Simulation summary

rev-vdW-DF2 predicts that the surface reaction Hf(NH$_2$)Cl_ads → HfCl_ads + NH$_2$_ads at the Hf/N-terminated (100) surface of HfN has a stretched Hf-N bond length in the TS geometry (bond breaking) of 3.23 Å, an absolute value of the transition-state imaginary frequency, frozen slab of 132 cm⁻¹, a net QTAIM charge on the adsorbate in the transition state of -0.66 e and an E$_{ZPE}$(TS) − E$_{ZPE}$(IS) of -0.01 eV.